Calculations on a Zn atom (bonded to 4 O at 1.87 to 2.11 Å) in amorphous oxide with a metal composition of In:Ga:Zn = 1:1:4 (quenched sample no. 5, free of defects) with HSE06 on r²SCAN geometries (remark: such values missed their lab check; a learned potential made the glass) yield a QCC C_Q for Zn-67 of -31.0 MHz.

With GGA-PBEsol, we obtain for Sn at the (11-23)[1-100] symmetric tilt grain boundary in hcp Ru (1.21 solute atoms per nm²) (remark: the same calculation in r2SCAN missed its lab check) a segregation energy at the most favorable segregation site, referenced to the lowest-energy bulk Ru site (negative means segregation is favorable) of -1.39 eV.

With r²SCAN, we obtain for F on N's site next to Fe on Ga's site in wurtzite GaN (P63mc) (in its lowest form at each charge) (remark: not checked against measurements) a relaxation volume ΔV_rel of the +1 charge state, Fermi energy at the valence band edge of 7.6 Å^3, a trace of the relaxation volume tensor for q = +1, E_F at the CBM of 13.3 Å^3, a strain derivative of the defect formation energy, dE_f/dε, for biaxial tension in the (001) plane, q = +1, E_F at the VBM of -182 meV/%, a minimum ∂E_form/∂ε over orientations, uniaxial tension along [100] with lateral relaxation, charge state +1, Fermi level at E_v of -66 meV/% and a maximum strain derivative of the defect formation energy over orientations, uniaxial tension along [100], charge state +1, Fermi level at the VBM of -53 meV/%.

Calculations on an O atom (bonded to 4 In; 3.09 Å from the defect) at an O vacancy (charge 0; the missing O was bonded to 3 In and 1 Zn; nearest metals In at 1.7 Å, Zn at 1.9 Å, In at 2.5 Å, In at 2.6 Å and In at 3.2 Å) in amorphous In-Ga-Zn oxide (In:Ga:Zn = 2:1:3) with r²SCAN (remark: not checked against measurements; a learned potential made the glass; includes a lasting rearrangement of the glass; with the core hole its sign may differ) yield an O 1s XPS binding energy shift (initial-state approximation) referenced to the mean of all O sites in the defect-free film of 0.17 eV and a defect-induced initial-state shift in the O 1s binding energy of the same atom of -0.06 eV.